First-principles data

At the RPBE level, Ag diffusion along the Σ9 (221)[1-10] symmetric tilt grain boundary in fcc Cu (remark: the same calculation in r2SCAN missed its lab check; may depend on the cell's width) shows an Ag_Cu–V_Cu pair migration barrier along [1-10] of 0.62 eV.